{"compound": "otherwise bare InN(10-10)", "system": "reaction GaCl2* → GaCl* + Cl* (decomposition of an adsorbed fragment; the group's Cl moves to a surface In atom that is three or more bonds from its site, and its Ga atom bonds to a surface N atom that is two bonds from its site) at two bonded surface atoms (In-H and N-GaCl2), 1.61 nm² cell", "method": "rev-vdW-DF2//r²SCAN+rVV10", "remark": "r2SCAN+rVV10 missed its lab check on barriers; the surface rearranged as it relaxed", "Ea from the start of the path [eV]": 0.22, "ΔE‡_rev [eV]": 0.20}
{"compound": "Mo(110) with O occupying threefold hollows at half-monolayer coverage, (2×1)", "system": "band of the antisymmetric Mo-N stretch of NH2 bonded to two Mo (one mode per cell) at the reacting site after the step NH3 → NH2* + H* (NH3 dissociates at a bond to H), 1.1 nm² cell", "method": "r²SCAN+rVV10", "remark": "not checked against measurements; the product may have lower forms", "IR intensity per cell from the dynamic dipole normal to the surface [km/mol]": 0.0}
{"compound": "thermal ALD of Mo2N on Mo/N-terminated β-Mo2N(001) from Mo(CO)6, then NH3", "system": "doses: 10 Pa for 2 s then 100 Pa for 10 s, with 5 s purges", "method": "a mean-field microkinetic model on optB88-vdW//rev-vdW-DF2 (worse than guessing on published processes)", "remark": "this model missed its lab check; the model lacks some of a nitride's states, so a lack of growth may be false; growth from the precursor alone may be false; the model has no sink for the precursor's carbon, so any that stays limits growth; saturation is unsure, as dense layers rebuild the surface; no growth of Mo2N, with solid C favoured; that may be false, as this functional puts deposition too far uphill", "net Mo GPC at 100 °C [atoms/nm²]": 0.00, "net N GPC at 100 °C [atoms/nm²]": 0.00}
{"compound": "CuCl2 surface with (001) orientation", "system": "reaction Cu(OiPr)* + Cl* → Cu vacancy + CuCl(OiPr)(g) at a top Cu atom (originally bonded to 4 Cl), 1.67 nm² cell", "method": "r²SCAN+rVV10", "remark": "not checked against measurements; a lower magnetic state may exist", "energy required for desorption of the etch product [eV]": 3.42}
{"compound": "gaseous PCl2Br", "system": "name: bromodichlorophosphine", "method": "binary-encounter-Bethe (BEB) theory on G0W0 levels//ωB97X-D3(BJ)", "remark": "not checked against measurements", "total electron ionization cross section at 12 eV [Å²]": 0.451, "total electron ionization cross section at 15 eV [Å²]": 2.38, "total electron ionization cross section at 20 eV [Å²]": 6.01, "total electron ionization cross section at 30 eV [Å²]": 10.6, "total electron ionization cross section at 50 eV [Å²]": 14.0, "total electron ionization cross section at 70 eV [Å²]": 14.3}
{"compound": "Pd2Si (palladium silicide)", "space_group": "P-62m", "system": "Re on the Pd site (RePd), the lowest of the inequivalent sites, rich limits set by the pure elements or spontaneous vacancies, ignoring other compounds", "method": "r2SCAN", "remark": "not checked against measurements", "defect formation energy of dissolved Re, Pd-rich chemical potentials, bulk Re reference [eV]": 2.22, "defect formation energy of dissolved Re, Si-rich chemical potentials, bulk Re reference [eV]": 1.18}
{"compound": "Aurivillius-phase SrBi2Ta2O9", "space_group": "Cmc21", "system": "Mo on Ta's site", "method": "DD-RSH-CAM", "most positive thermodynamically stable charge state [e]": 1, "q_min (lowest stable charge state) [e]": -1}
{"compound": "orthorhombic perovskite lead zirconium oxide", "space_group": "Pbam", "system": "K on the Zr site (KZr), with the pure elements as reservoirs", "method": "HSE06", "remark": "a hybrid suits this metal reservoir poorly; not checked against measurements", "formation energy for EF in the middle of the band gap [eV]": 7.64, "energetically most favorable charge state, Fermi level halfway between VBM and CBM [e]": -3, "defect formation energy of the -1 charge state for EF at the valence band edge [eV]": 11.72, "defect formation energy of the -3 charge state for EF at the valence band edge [eV]": 13.53}
{"compound": "pristine (110) face of RuAl", "system": "ordered monolayer of the carboxylic acid C12H24O3 (R-COOH → RCOO* + ½ H2, R = 11-hydroxyundecyl), 5.32 molecules per nm², 2 per cell", "method": "rev-vdW-DF2", "remark": "this kind of calculation missed its lab check; r2SCAN+rVV10's magnetism here may be an artefact; such changes were mostly too negative", "work function shift ΔΦ on coating [eV]": -0.79}
{"compound": "a-Ga-Zn-O (cation ratio Ga:Zn = 2:1)", "system": "O atom (bonded to 2 Ga and 1 Zn; 2.92 Å from the defect) at an O vacancy holding one H (charge -1; as H on metal; the missing O was bonded to 2 Ga and 1 Zn; nearest metals Ga at 1.4 Å, Zn at 1.8 Å, Ga at 2.2 Å, Ga at 3.1 Å and Ga at 3.2 Å)", "method": "r2SCAN", "remark": "not checked against measurements; a learned potential made the glass; metals trap two of the electrons; without the cell's charged background, about 0.2 eV higher per unit of positive charge; with the core hole its sign may differ", "initial-state O 1s binding energy relative to the average for oxygen in the defect-free film [eV]": -0.32, "ΔEB(O 1s, initial state) with respect to the same site in the defect-free cell [eV]": 0.01}
{"compound": "gaseous Mo(C2Me2)(CO)5", "system": "name: (2-butyne)pentacarbonylmolybdenum", "method": "binary-encounter-Bethe (BEB) theory on Hartree-Fock orbitals with an ωB97M-V threshold", "remark": "not checked against measurements", "total electron ionization cross section at 8 eV [Å²]": 0.144, "total electron ionization cross section at 10 eV [Å²]": 1.08, "total electron ionization cross section at 12 eV [Å²]": 2.21, "total electron ionization cross section at 15 eV [Å²]": 4.05, "total electron ionization cross section at 20 eV [Å²]": 8.22, "total electron ionization cross section at 30 eV [Å²]": 16.6}
{"compound": "CH3OH* → CH2OH* + H* on Cp-precovered Ir(111) (1.9 Cp/nm²)", "system": "1.61 nm² cell", "method": "RPBE//rev-vdW-DF2", "remark": "the layer has a lower arrangement that the search missed; it binds differently on the clean surface; the clean surface's cell may differ in width", "transition-state destabilisation relative to the clean surface, both energies referenced to the gas (positive = less stable) [eV]": 0.29}
{"compound": "V2N (divanadium nitride)", "space_group": "P-31m", "system": "Os diffusing by the vacancy mechanism, on V's site, paired with a vacancy of V", "method": "PBEsol on r²SCAN geometries", "remark": "not checked against measurements", "impurity–vacancy binding energy (positive if attractive) [eV]": 0.53}
{"compound": "defect complex of an oxygen vacancy and an added nitrogen atom near the a-HfO2/a-In3GaZn2O8 heterointerface", "system": "0.5 Å into the amorphous In3GaZn2O8 from interface 1", "method": "HISS", "remark": "one site in one model; a metastable level in HSE06; the glass itself may hold the carrier; the passivant doesn't stay bonded at the defect; includes a wider rearrangement of the stack; its depth differs with its charge; the same calculation in HSE06 missed its lab check", "defect level (+5/+4) above EV of a-In3GaZn2O8 [eV]": 2.43}
{"compound": "α-aluminium oxide", "system": "Hf-Hf pair (HfAl–HfAl), in its lowest form at each charge", "method": "DD-r²SCAN", "remark": "not checked against measurements", "relaxation volume in charge state +1 with the Fermi level at the valence band maximum [Å3]": 21.2, "V_rel (q = +1, EF = CBM) [Å3]": 29.2}
{"compound": "freestanding HfO2 membrane with (001) faces and 2 cation layers, derived from the polar oIII polymorph (Pca2_1)", "system": "polar axis c, with 1 × (OH⁻ added on the positive face and H⁺ added on the negative face) per 26 Å² cell", "method": "LDA on r²SCAN+rVV10 geometries", "remark": "not checked against measurements; it may have no barrier to the lower form; only metastable", "surface energy γ (mean of both faces, relative to the crystal and free H2O at 0 K) [J/m2]": 1.25, "energy with respect to the bulk monoclinic (P21/c) phase and isolated H2O at 0 K [meV per cation]": 1074.1}
{"compound": "an SnS-type monolayer of SiSe", "system": "in a form with no polar shift, on the polar form's lattice", "method": "r2SCAN", "remark": "not checked against measurements; the gap closes away from the polar form, so it's sensitive to the k-mesh; the gap closes, so it's sensitive to the k-mesh", "energy relative to the polar phase [meV per 4-atom cell]": 1246.64}
{"compound": "CuAu", "space_group": "P4/mmm", "system": "cleavage along the (100) plane, L10 structure, cut between atomic planes 2.01 Å apart, with Cu and Au outermost on both sides", "method": "r2SCAN", "unrelaxed separation energy at an opening displacement of 1.05 Å [J/m2]": 1.526, "unrelaxed separation energy at an opening displacement of 1.4 Å [J/m2]": 1.905, "unrelaxed separation energy at an opening displacement of 1.9 Å [J/m2]": 2.238, "unrelaxed separation energy at an opening displacement of 2.6 Å [J/m2]": 2.460, "unrelaxed separation energy at an opening displacement of 3.6 Å [J/m2]": 2.559, "energy per unit area to pull the two halves far apart without relaxation [J/m2]": 2.584}
{"compound": "Sb substituting for Ta in amorphous Ru50Ta50", "system": "mean over sites", "method": "PBEsol on r²SCAN geometries", "remark": "not checked against measurements; a learned potential made the glass; only 2 sites gave a value; sites were chosen for an easy hop of the host's atom", "migration energy for exchange with a neighbouring Ta vacancy [eV]": 0.27}
{"compound": "a free-standing (0001) film of 7 cation layers cut from wurtzite (P63mc) ZnO", "system": "2×2 cell, with 2 × (OH⁻ added on the positive face and H⁺ added on the negative face), doped with 1 Ca for Zn per 36 Å² cell, dopants in the outermost cation layer at the polarization's negative face", "method": "r²SCAN on r²SCAN+rVV10 geometries", "remark": "not checked against measurements", "solution energy (taking up rock-salt CaO and giving off wurtzite ZnO) [eV per Ca]": 0.592}
{"compound": "Si2CN4 (silicon carbodiimide nitride)", "space_group": "Aea2", "system": "Zr on the Si site (ZrSi)", "method": "r2SCAN", "remark": "the spin is unsure", "number of unpaired electrons (q = 0)": 0.0, "number of unpaired electrons (q = -2)": 0.0, "number of unpaired electrons (q = -3)": 1, "μ_Zr in the PAW sphere at defect charge state q = -3 [μ_B]": 0.49}
{"compound": "dissociation of adsorbed Si3H8 into adsorbed SiH3SiHSiH3 and H on the Br-covered, Si-terminated NbSi2(10-12) surface (6.5 Br nm⁻²)", "system": "1.53 nm² cell", "method": "RPBE//rev-vdW-DF2", "remark": "the surface itself rearranges; the layer rearranges into a higher form than its reference, and a lower one may exist; the barrier may be far too high, as the top wasn't joined to the reactant; getting through the layer probably has a higher barrier; no saddle, as the path falls straight to the products", "peak energy of the proposed reaction pathway with respect to the gaseous reactant [eV]": 2.27}
{"compound": "MgO (magnesia)", "system": "Cr on the Mg site (CrMg), charge +2, spin 1, about C2h symmetry, nucleus: O with 6 Mg at 2.09 to 2.12 Å, 3.62 Å from the atom with the most spin, mean of 4 alike", "method": "HSE06", "smallest-magnitude principal value of the ¹⁷O hyperfine tensor [MHz]": 0.08, "¹⁷O HFC principal value Aii (second largest in magnitude) [MHz]": -0.12, "oxygen-17 hyperfine interaction tensor eigenvalue farthest from zero [MHz]": -0.64, "A_iso^core(¹⁷O) [MHz]": -0.04}
{"compound": "N atom adsorbed on bare NiO(100)", "system": "coverage 0.73 per nm²", "method": "r²SCAN+rVV10", "remark": "not checked against measurements; no Hubbard U; a bond of the surface opens", "adsorbate binding energy Eb (more negative = stronger binding) [eV]": -2.48, "E(adsorbate/surface) − E(surface) − ½E(N2) [eV]": 2.31}